We ran PBEsol+DMFT on Ru2CO (I41/amd, no. 141) and found that its largest screened d-shell local moment in the paramagnetic phase is 0.210 Bohr magnetons, its maximum instantaneous local moment of a d shell is 1.511 Bohr magnetons and its quasiparticle mass enhancement is 1.279.
When RbFeTe2 (rubidium iron telluride) (C2/c, no. 15) is calculated with r2SCAN0, the total magnetic moment per atom is 0.00 μ_B/atom.
When Mg4NiRh intermetallic (Cmmm, no. 65) (-2% (010) biaxial strain) is calculated with HSE06, the electronic density of states near the Fermi level (within about 0.2 eV) is 0.233 states/eV per atom, the strain energy is 5.568 meV per atom and the average in-plane stress (tensile positive) is -2.853 GPa.
When Sn3Ge6Si (R3m, no. 160) is calculated with r2SCAN, the lattice parameter a is 4.192 Å, the lattice parameter c is 51.40 Å, the theoretical density is 5.222 g/cm³ and the mean distance to the closest neighbouring atom is 2.495 Å.
When bcc V is calculated with PBEsol, the room-temperature resistivity is 24.1 μΩ cm. In experiments on it, the resistivity is 20.4 μΩ cm (300 K).
When Ba3SiSe2S2O (Cm) is calculated with AK13, the theoretical E_gap is 4.06 eV.
When In2ZrF6 (indium zirconium fluoride) (P-3m1, no. 164) (-2.4% (0001) biaxial strain) is calculated with rVV10, the average volume per atom is 17.2 Å^3/atom.
When SnWMoS6 (tin tungsten molybdenum sulfide) (Cm, no. 8) (under uniaxial strain of -1% in the [010] direction) is calculated with LDA, the theoretical lowest direct bandgap is 0.479 eV.
When Co2HfV (P4/mmm) is calculated with WC (remark: doubtful: it includes the strain energy of another functional's geometry), the alloy formation enthalpy from the Pm-3m parent compounds CoV and CoHf is 73.20 meV per atom.
We ran rev-vdW-DF2 on ZrTiMoPd intermetallic (F-43m, no. 216) (remark: doubtful: it includes the strain energy of another functional's geometry) and found that its ΔEf is -0.37 eV/atom.
We ran HSE06 on AgGa intermetallic (R-3m, no. 166) and found that its theoretical E_gap is 0.00 eV.
We ran PET-MAD-S 1.6 (machine-learned potential) on Rb3YI6 (rubidium yttrium iodide) (R-3, no. 148) and found that its arithmetic mean of the Voigt and Reuss shear moduli is 4.33 GPa, its aggregate Young's modulus Y (VRH) is 11.30 GPa, its elastic stiffness constant C11 is 16.83 GPa, its elastic stiffness constant C12 is 8.84 GPa, its elastic stiffness constant C13 is 5.65 GPa and its elastic stiffness constant C33 is 14.06 GPa.